As₂Se₃(010) covered by TaB₂(10-11) / r²SCAN+rVV10 / shortest distance across 2.01 Å / interface dipole -0.0440 eV
NaAlF₄(010) covered by FePt(100) / r²SCAN+rVV10 / shortest distance across 2.47 Å / interface dipole 1.64 eV
cubic GaN(100) covered by NiB(010) / r²SCAN+rVV10 / shortest distance across 1.38 Å / interface dipole -2.05 eV
tetragonal HfO₂(001) covered by Ag(111) / r²SCAN+rVV10 / shortest distance across 2.36 Å / interface dipole -0.0140 eV
PbF₂(110) covered by LaTe(100) / r²SCAN+rVV10 / shortest distance across 2.17 Å / interface dipole -0.383 eV
cubic ZrO₂(110) covered by TaN(11-20) [P-6m2] / r²SCAN+rVV10 / shortest distance across 1.99 Å / interface dipole 2.41 eV
SiSe₂(010) covered by TiN(100) / r²SCAN+rVV10 / shortest distance across 2.87 Å / interface dipole -1.07 eV
BaNiO₃(10-10) covered by Ag(111) / r²SCAN+rVV10 / shortest distance across 2.38 Å / interface dipole 2.03 eV
hexagonal Si₃N₄(0001) covered by Au(111), fit 2 / r²SCAN+rVV10 / shortest distance across 2.21 Å / interface dipole -0.309 eV
GeS(100) covered by TiC(100) / r²SCAN+rVV10 / shortest distance across 2.72 Å / interface dipole 0.0675 eV
WSe₂(0001) covered by Pd₃Sn(111) / r²SCAN+rVV10 / shortest distance across 2.71 Å / interface dipole 0.475 eV
Fm-3m Cu(100) on Pnma Sr2Si(100), fit 3 / r²SCAN+rVV10 / shortest distance across 2.38 Å / interface dipole 2.95 eV
Ba₂CaWO₆(112) covered by Cu₂SnTe₃(010) / r²SCAN+rVV10 / shortest distance across 1.92 Å / interface dipole 0.616 eV
BaHI(001) covered by HfB₂(10-11) / r²SCAN+rVV10 / shortest distance across 3.11 Å / interface dipole 0.353 eV
rhombohedral InSe(0001) covered by BaAu₂P₄(001) / r²SCAN+rVV10 / shortest distance across 3.30 Å
YF₃(010) covered by SrMg(100) / r²SCAN+rVV10 / shortest distance across 2.46 Å / interface dipole 0.444 eV